First-principles data

crystal & space group & theory & result \\
\hline
Li$_4$PbMnO$_6$ & C2 & r2SCAN+U & O 2p orbital occupancy per atom 5.1; mean energy of the filled oxygen 2p states measured from the valence band edge -1.90 eV \\
Ca$_2$Rh$_4$InGa$_3$ & P$\bar{4}$m2 & r²SCAN & Rh 4d orbital occupancy per atom 8.6; normalized first moment of the occupied Rh 4d projected density of states about E$_F$ -2.22 eV; In 5s orbital occupancy per atom 1.1; normalized first moment of the occupied In 5s projected density of states about E$_F$ -6.09 eV; In 5p orbital occupancy per atom 2.0; normalized first moment of the occupied In 5p projected density of states about E$_F$ -3.29 eV \\
LaPtAuSn$_2$ & P2$_1$/m & r²SCAN & La 5d orbital occupancy per atom 2.1; normalized first moment of the occupied La 5d projected density of states about E$_F$ -2.37 eV; La 4f orbital occupancy per atom 0.2; normalized first moment of the occupied La 4f projected density of states about E$_F$ -1.66 eV; Pt 5d orbital occupancy per atom 9.0; normalized first moment of the occupied Pt 5d projected density of states about E$_F$ -3.82 eV \\
Sr$_5$Cu$_2$O$_8$ & I4/mmm & r²SCAN & Cu 3d orbital occupancy per atom 9.0; mean energy of the filled copper 3d states measured from the valence band edge -3.16 eV; O 2p orbital occupancy per atom 5.2; mean energy of the filled oxygen 2p states measured from the valence band edge -1.83 eV \\
Ra$_2$BiIrO$_6$ & Fm$\bar{3}$m & r²SCAN & O 2p orbital occupancy per atom 5.1; normalized first moment of the occupied O 2p projected density of states about E$_F$ -3.60 eV \\
CrCoAs$_2$ & P$\bar{3}$m1 & r²SCAN & Cr 3d orbital occupancy per atom 5.0; normalized first moment of the occupied Cr 3d projected density of states about E$_F$ -2.28 eV; Co 3d orbital occupancy per atom 7.9; normalized first moment of the occupied Co 3d projected density of states about E$_F$ -2.09 eV; As 4s orbital occupancy per atom 1.6; normalized first moment of the occupied As 4s projected density of states about E$_F$ -11.64 eV \\
HfSe & P6$_3$/mmc & r²SCAN & Hf 5d orbital occupancy per atom 3.3; normalized first moment of the occupied Hf 5d projected density of states about E$_F$ -3.38 eV; Se 4p orbital occupancy per atom 4.4; normalized first moment of the occupied Se 4p projected density of states about E$_F$ -5.54 eV \\
C$_{13}$H$_{12}$Br$_2$N$_4$OZn & P$\bar{1}$ & r2SCAN+rVV10 & Zn 3d orbital occupancy per atom 10; mean energy of the filled zinc 3d states measured from the valence band edge -5.11 eV; C 2p orbital occupancy per atom 2.6; mean energy of the filled carbon 2p states measured from the valence band edge -5.39 eV; O 2p orbital occupancy per atom 4.7; mean energy of the filled oxygen 2p states measured from the valence band edge -3.45 eV \\
Sr$_3$Ca$_3$Au$_4$ & Amm2 & r²SCAN & Au 5d orbital occupancy per atom 9.9; normalized first moment of the occupied Au 5d projected density of states about E$_F$ -4.73 eV \\
CrSn2O5 & P-1 & r2SCAN+U & Cr 3d orbital occupancy per atom 4.3; normalized first moment of the occupied Cr 3d projected density of states about E$_F$ -2.46 eV; Sn 5s orbital occupancy per atom 0.7; normalized first moment of the occupied Sn 5s projected density of states about E$_F$ -9.35 eV; Sn 5p orbital occupancy per atom 0.9; normalized first moment of the occupied Sn 5p projected density of states about E$_F$ -6.95 eV \\
SrCaBiSbO6 & P222 & r²SCAN & Bi 6s orbital occupancy per atom 1.8; mean energy of the filled bismuth 6s states measured from the valence band edge -8.14 eV; Bi 6p orbital occupancy per atom 1.3; mean energy of the filled bismuth 6p states measured from the valence band edge -4.56 eV; Sb 5s orbital occupancy per atom 0.7; mean energy of the filled antimony 5s states measured from the valence band edge -8.38 eV \\
C$_{10}$H$_8$F$_6$N$_8$O & Cc & r2SCAN+rVV10 & N 2p orbital occupancy per atom 3.5; mean energy of the filled nitrogen 2p states measured from the valence band edge -5.16 eV; F 2p orbital occupancy per atom 5.2; mean energy of the filled fluorine 2p states measured from the valence band edge -6.33 eV \\
C$_{20}$H$_{10}$Br$_2$N$_2$ & C2/c & r2SCAN+rVV10 & Br 4p orbital occupancy per atom 5.0; mean energy of the filled bromine 4p states measured from the valence band edge -2.93 eV \\
KCa$_2$ReN$_4$ & Pmn2$_1$ & r²SCAN & K 3p orbital occupancy per atom 6.0; mean energy of the filled potassium 3p states measured from the valence band edge -12.97 eV; Re 5d orbital occupancy per atom 4.2; mean energy of the filled rhenium 5d states measured from the valence band edge -3.75 eV; N 2p orbital occupancy per atom 4.4; mean energy of the filled nitrogen 2p states measured from the valence band edge -1.73 eV \\
HfTeO5 & C2/c & r²SCAN & Hf 5d orbital occupancy per atom 1.7; mean energy of the filled hafnium 5d states measured from the valence band edge -3.71 eV; Te 5s orbital occupancy per atom 0.6; mean energy of the filled tellurium 5s states measured from the valence band edge -10.14 eV; Te 5p orbital occupancy per atom 1.2; mean energy of the filled tellurium 5p states measured from the valence band edge -6.19 eV \\
HfIrGa & P-62m & r²SCAN & Hf 5d orbital occupancy per atom 3.0; normalized first moment of the occupied Hf 5d projected density of states about E$_F$ -2.95 eV; Ir 5d orbital occupancy per atom 7.9; normalized first moment of the occupied Ir 5d projected density of states about E$_F$ -3.26 eV; Ga 4s orbital occupancy per atom 1.1; normalized first moment of the occupied Ga 4s projected density of states about E$_F$ -7.28 eV \\